DFT results

CuSiSr₂ [R3m] (at the lattice parameters of Sr₂CuGa) was studied in DFT (r2SCAN), where its spin polarization near EF equals 0.80 %, its largest atomic spin magnetic moment equals 0.038 μ_B and its polarization-averaged intraband plasma energy equals 2.580 eV.

CaN₂Ti [P4/nmm] (at the lattice parameters of CaHfN₂) was studied in DFT (r2SCAN) (remark: without LO-TO splitting), where its highest Γ-point phonon frequency equals 731 cm-1.

Cd3Al3Sb3S2O [Cm] was studied in DFT (r2SCAN), where its average volume per atom equals 25.6 Å^3/atom.

AuCuIn₄ [I422] was studied in PET-OMat-S (machine-learned potential), where its arithmetic mean of the Voigt and Reuss shear moduli equals 4.40 GPa, its VRH-averaged elastic modulus E equals 12.90 GPa, its elastic constant C11 equals 75.03 GPa, its elastic constant C12 equals 47.80 GPa, its elastic constant C13 equals 57.99 GPa and its elastic constant C33 equals 79.41 GPa.

Ir₂Mn [Cmmm] (uniaxial [010] strain of +2.4%) was studied in DFT (r2SCAN), where its magnetization M equals 0.93 μ_B/atom.

Within DFT (PBEsol), Au₃Zr [I4/mmm] is found to have an elastic constant C13 of 162.8 GPa, an elastic constant C33 of 193.5 GPa, an elastic constant C44 of 84.28 GPa, a polarization-averaged intraband plasma energy of 5.163 eV, an in-plane Drude plasma frequency of 5.503 eV and a Drude ħω_p (c-axis component) of 4.405 eV.

magnetite (triiron tetraoxide) (pressurized to 5 GPa) was studied in hybrid DFT (HSE06) (remark: doubtful: the run may have ended in a false, metastable or unconverged electronic or spin state), where its largest atomic spin magnetic moment equals 4.006 μ_B. In the lab, Fe3O4 (Fd-3m) at ambient pressure shows an ordered moment of 3.6 μB (single crystal, for Fe, 298 K, B (octahedral) site, possibly 1.2% Ti, room temperature uncertain).

Within DFT (PBEsol), Pb₄SeTe₃ [Cmmm] is found to have a frequency of the lowest Γ-point optical mode (negative values denote imaginary frequencies) of 18.30 cm-1.